First-principles data

Compound	Symmetry	System	Theory	Remark	ΔHf [eV per atom]	lab value
Ni2PdPtSiGe3	Pm, monoclinic	-	SCAN	doubtful: it includes the strain energy of another functional's geometry	-0.50	-
rock-salt ZrN	-	-	SevenNet-l3i5 (machine-learned potential)	-	-1.72	formation enthalpy = -368.2 kJ/mol (cubic, 298 K)
NbVN2	P-6m2, hexagonal	-	LDA	doubtful: it includes the strain energy of another functional's geometry	-1.75	-
rock-salt TaC	Fm-3m	-	MACE-MPA-0 (machine-learned potential)	-	-0.64	formation enthalpy = -144.1 kJ/mol (298 K)
Sb4SeS2Te3	Cm	-	LDA	doubtful: it includes the strain energy of another functional's geometry	0.02	-
ordered GeS1.5Se0.5	R-3m, rhombohedral	-	PBE	-	-0.26	-
Ca2Mg2HfScGe4	Amm2	-	PBE	doubtful: it includes the strain energy of another functional's geometry	-0.52	-
orthorhombic GeSe	-	two-dimensional structure, 1 ML	r²SCAN	doubtful: it includes the strain energy of another functional's geometry	-0.13	-
HfZrBr8	P2	-	PW91	doubtful: it includes the strain energy of another functional's geometry	-1.55	-
ordered Sn0.5Si0.5O2	C2, monoclinic	-	PBE	doubtful: it includes the strain energy of another functional's geometry	-2.03	-
AlInO3	Imma, orthorhombic	-	PBEsol	-	-2.43	-
Co3NiSiGe	Pm	-	r²SCAN	-	-0.24	-
ordered YSc0.5AlIn0.5N3	C2/m, monoclinic	-	vdW-DF-C09	doubtful: it includes the strain energy of another functional's geometry	-1.52	-
Al2BP3	Pm, monoclinic	-	r²SCAN	doubtful: it includes the strain energy of another functional's geometry	-0.44	-
Al5Cu2Ni2Ir	Cm, monoclinic	-	PBEsol	-	-0.50	-
P2S3	P-1, triclinic	-	LDA	doubtful: it includes the strain energy of another functional's geometry	-0.22	P2S3 (phase not stated): formation enthalpy = -80 kJ/mol